We ran r²SCAN+rVV10 on Mg2Zn5FeSe4Te4 (P3m1) (dopants on mutually distant sites) and found that its net spin magnetic moment per cell is 8 μ_B and its maximum spin magnetic moment on a single atom is 3.454 μ_B.